Hf0.5Zr0.5O2:Sc (Pca2₁, 12.5% cation-site substitution, 3.12% of O sites vacant for charge balance) ((001) film with εxx = εyy = -2% in the film plane, one Hf14Zr14Sc4O62 SQS supercell, all polar units switched together via the tetragonal phase) was studied in r2SCAN+rVV10 (remark: the polar phase is strongly distorted), where its transition-state cell volume normalized per cation site equals 32.42 Å^3 and its computed band-gap energy (at the transition state) equals 4.29 eV.
An In atom (bonded to 6 O; 3.66 Å from the defect) at interstitial H (charge -1; as H on metal; nearest metals Ga at 1.7 Å, In at 2.1 Å, Ga at 2.5 Å, Ga at 3.1 Å and Ga at 3.4 Å) in amorphous indium-gallium oxide (1:2 In:Ga) was studied in HSE06 on r2SCAN geometries (remark: such values missed their lab check, which had only other elements; a learned potential made the glass; usually not the lowest form at this charge), where its ¹¹⁵In NQCC (C_Q) equals -176 MHz.
Within harmonic transition-state theory on rev-vdW-DF2, the decomposition of CH3OH* to CH2OH* + H* on the (321) surface of molybdenum precovered with ethylbenzene at 1.2 molecules per square nanometer (1.67 nm² cell, PhEt: ethylbenzene) (remark: this method missed its lab check on clean surfaces' barriers; any barrier to entering the layer is left out) is found to have a log10(reaction probability per collision from the gas) at 300 °C, site blocking by the layer ignored of -1.0.
Within one-shot HSE06 on r2SCAN+rVV10 orbitals and geometries, free-standing SnO2 in the rutile structure (P42/mnm, (110) slab, thickness = 6 cation layers) (2×1, bare, 1 Ti for Sn per cell (43 Å²), dopants in the middle layers of the film) (remark: not checked against measurements; the k-mesh can miss a band edge) is found to have an IE (higher-E_vac face) of 8.67 eV, a lower of the two faces' vacuum levels minus the valence band edge energy of 8.56 eV, an electron affinity of the surface with the higher vacuum level of 6.22 eV, a lower-vacuum-level-side electron affinity of 6.11 eV and a computed band-gap energy (counting any surface states) of 2.44 eV.
Within r2SCAN with semicore states, a Ga atom (bonded to 4 O at 1.82 to 1.92 Å) in amorphous gallium-zinc oxide (5:1 Ga:Zn) (quenched, defect-free, sample ID 4) (remark: such values missed their lab check; a learned potential made the glass) is found to have a C_Q (e²qQ/h) of ⁷¹Ga of 19.5 MHz.
A pair made of Zr at the Si position and S at the O position in α-quartz silica [P3_221] (charge +2, atom: Zr with 6 O at 1.89 to 2.49 Å and 1 S at 3.02 Å, part of the defect) was studied in PBEsol ΔSCF on r2SCAN geometries (remark: such values missed their lab check, which had only other elements), where its Zr 3d BE shift referenced to the zirconium-on-silicon defect with charge 0 equals 2.70 eV.
Within ωB97M-V//ωB97X-D3(BJ), the gas-phase reaction MoO2Br2 + Si(NH2)(OSiH3)3 → MoO(OSi(OSiH3)3)(NH2)Br2 (second reactant: a molecular model of an amino group on oxide; surface modeled: silicon oxynitride) (remark: not checked against measurements; another of the model's groups binds in the highest saddle, which may lie too low) is found to have an activation enthalpy at 298 K relative to the separated reactants on the singlet surface of 9.3 kJ/mol.
A pair made of Zn at the Sn position and Nb at the Sn position in rutile tin dioxide (charge 0, spin 1/2, about Cs symmetry, nucleus: Zn with 5 O at 2.00 to 2.27 Å, part of the defect, 2.27 Å from the atom with the most spin) was studied in HSE06, where its quadrupole coupling constant of ⁶⁷Zn equals 19.8 MHz, its EFG asymmetry (Vxx − Vyy)/Vzz equals 0.51, its local spin population from Voronoi analysis equals -0.004 electrons, its net s-electron spin within the atom's projector augmented-wave sphere equals -0.001 electrons and its spin-up minus spin-down p occupation in the atom's PAW sphere equals -0.002 electrons.